With a learned potential, which relaxed it where DFT didn't, we obtain for CsAlZrO4 (R-3m) a volume, as a learned potential alone relaxes it of 22.11 Å³ per atom, a formation energy, as a learned potential alone relaxes it of -3.129 eV per atom and an energy above rivals, as a learned potential alone relaxes it of 166 meV per atom.
With the learned potential PET-OMATPES, at its own relaxed structure and not DFT's, we obtain for CaBiFeO4 (P4/nmm) a volume, as a learned potential alone relaxes it of 12.76 Å³ per atom, a formation energy, as a learned potential alone relaxes it of -1.873 eV per atom and an energy above rivals, as a learned potential alone relaxes it of 97 meV per atom.